Calculated properties

## CaPdRhP2 [I-4m2, no. 119]
GGA-PBEsol results
lowest optical phonon at the zone centre (negative if imaginary): 71.21 cm⁻¹
resistivity from phonons at 300 K (in the basal plane): 48.59 μΩ cm
resistivity from phonons at 300 K (along c): 13.37 μΩ cm
electron-phonon coupling constant λ: 0.346
electrons' mean free path at 300 K: 8.764 nm

## TaRu3Ga2 [P4/mmm]
PET-MAD-S 1.6 (machine-learned potential) results
shear modulus (Hill average): 100.3 GPa
Young's modulus (Hill average): 256.3 GPa
elastic constant C11: 359.9 GPa
elastic constant C12: 126.2 GPa
elastic constant C13: 100.3 GPa
elastic constant C33: 355.8 GPa